HSE06 run on monoclinic zirconia in P21/c, No. 14, Pd incorporated on the Zr sublattice (Pd_Zr), charge -3, spin 1/2, about C1 symmetry, nucleus: O with 3 Zr at 2.12 to 2.17 Å and 1 Pd at 2.26 Å, 2.26 Å from the atom with the most spin (remark: the sign means little, as η is near 1) finished: quadrupole coupling eQVzz/h of ¹⁷O = 1.33 MHz, field-gradient asymmetry η = 1
r2SCAN on HSE06 geometries run on monoclinic HfO2 in P21/c, C on O's site next to Ca on Hf's site, charge 0, spin 1, on the O site with 3 Hf at a mean 2.08 Å, about C1 symmetry, nucleus: O with 4 Hf at 2.10 to 2.28 Å, 2.57 Å from the atom with the most spin finished: quadrupole coupling eQVzz/h of ¹⁷O = -1.05 MHz, net spin on the atom (in its Voronoi cell) = 0.045 electrons
r2SCAN on HSE06 geometries run on HfZrO4 in Pc, Al on Zr's site next to Ga on Hf's site, polar orthorhombic phase, Hf and Zr in alternate (001) planes, charge -1, spin 1/2, about C1 symmetry, nucleus: O with 1 Al at 1.98 Å, 1 Zr at 2.02 Å and 1 Hf at 2.10 Å, 2.52 Å from the atom with the most spin (remark: this charge is never the stable one) finished: quadrupole coupling eQVzz/h of ¹⁷O = -1.39 MHz, net spin on the atom (in its Voronoi cell) = 0.074 electrons
r2SCAN on HSE06 geometries run on HfSiO4 in I41/amd, F on O's site next to a vacancy of Hf, charge 0, spin 1/2, about C1 symmetry, nucleus: O with 1 Si at 1.61 Å and 2 Hf at 2.13 to 2.27 Å, 2.73 Å from the atom with the most spin (remark: this charge is never the stable one; the sign means little, as η is near 1) finished: quadrupole coupling eQVzz/h of ¹⁷O = -2.47 MHz
PBEsol on HSE06 geometries run on α-alumina, Hf–N complex (Hf_Al–N_O), charge -1, spin 1/2, about C1 symmetry, nucleus: O with 3 Al at 1.79 to 1.99 Å and 1 Hf at 2.08 Å, 2.08 Å from the atom with the most spin (remark: the sign means little, as η is near 1) finished: quadrupole coupling eQVzz/h of ¹⁷O = -2.21 MHz